formula & symmetry & case & functional & remark & result \\
\hline
Sn$_{3}$Se$_{5}$S & - & nanosheet, biaxial strain ε$_{∥}$ = +2% & LDA & - & valence band maximum below the vacuum level 6.5 eV \\
Ni2AgAl & Fm-3m & on the lattice of Ni2GaAl & PBEsol & without LO-TO splitting & ω$_{max}$(Γ) 318 cm^-1 \\